Calculations on (2,4-dimethylpentadienyl)(ethylcyclopentadienyl)ruthenium adsorbed on a full inhibitor layer of 3-hexyne (bound by hexyne → C6H9* + ½ H2; 2.8 per nm²) on clean TiN(100) (1.78 nm² cell) with transition-state theory on rev-vdW-DF2//r2SCAN+rVV10 (remark: not checked against measurements; with estimated vibrations) yield an Arrhenius activation energy of molecular desorption at 250 °C of 0.63 eV, a lg(k_des/s⁻¹), molecular desorption, T = 150 °C of 11.4 and a lg(k_des/s⁻¹), molecular desorption, T = 250 °C of 12.8.

With r2SCAN, we obtain for an Al_{i} center in sphalerite ZnSe (remark: the guest may have taken a host atom's site; this charge state isn't settled) a net atomic charge of Al from Bader analysis, defect charge state +1 of 2.15 e.